Computed values

When a neutral Al vacancy (site 4 of 6) in CoAl11 (P-3m1) (48-atom cell, Co-rich) is calculated with MS0 (remark: doubtful: it includes the strain energy of another functional's geometry), the formation energy E_f is 0.31 eV. We ran DFT (PBEsol) on a neutral La vacancy (next to 10 Pt and 8 Zn) in La2Pt5Zn5 (Pmmm) (24-atom cell, from the pure elements) and found that its formation energy E_f is 4.80 eV. We ran AM05 on a neutral S interstitial in LaAuS2 (Pc) (32-atom cell, from the pure elements) (remark: doubtful: it includes the strain energy of another functional's geometry) and found that its formation energy E_f is -0.12 eV. We ran r2SCAN meta-GGA on a neutral vacancy on the Ti sublattice in monoclinic Lu2O5Ti (C2/c) (pure-element reservoirs, 32-atom supercell) (remark: doubtful: the cell's symmetry or starting geometry may have kept it from a lower structure) and found that its formation energy E_f is 15.92 eV.